Computed values

formula & space group & case & theory & remark & formation energy per atom [eV per atom] \\
\hline
monoclinic Cd$_2$Al$_3$InSe$_8$ & C2 & - & PBE & doubtful: it includes the strain energy of another functional's geometry & -0.75 \\
trigonal Sn$_4$C$_3$Ge & P3m1 & - & vdW-DF-cx & - & 0.80 \\
trigonal ordered AlSe$_{0.5}$S$_{0.5}$ & P$\bar{3}$m1 & - & LDA & - & -0.85 \\
orthorhombic HfGeSi & Fdd2 & - & PBE & - & -0.45 \\
monoclinic HfVZr$_2$S$_8$ & C2/m & - & PBE & - & -1.33 \\
trigonal TaHfC & P3m1 & - & r2SCAN & - & -0.73 \\
orthorhombic NaNb$_2$O$_5$ & Cmmm & - & PBEsol & - & -2.56 \\
trigonal NbW$_2$CN$_2$ & P3m1 & - & BLYP & doubtful: it includes the strain energy of another functional's geometry & -0.31 \\
Mo4STe7 & P3m1 & - & SCAN & doubtful: it includes the strain energy of another functional's geometry & -0.32 \\
orthorhombic ordered MgSe$_{0.8}$Te$_{0.2}$ & Imm2 & - & PBEsol & - & -1.13 \\
rhombohedral NaAuC$_2$N$_2$ & R$\bar{3}$ & - & SevenNet-0 (machine-learned potential) & - & -0.11 \\
monoclinic Fe$_3$NiP$_4$ & Pm & - & PBE & - & -0.59 \\
trigonal HgZn$_7$S$_6$Te$_2$ & P3m1 & - & SevenNet-0 (machine-learned potential) & - & -0.59 \\
TiSiO4 & P-3m1 & - & PBE & doubtful & -2.78 \\
hexagonal HfSiC$_2$ & P6$_3$mc & - & PBEsol & - & -0.05 \\
monoclinic ordered In$_{0.5}$Al$_{0.5}$N & Cm & ordering with Cm symmetry, 54% of pairs unlike & PBE & doubtful: it includes the strain energy of another functional's geometry & -0.55 \\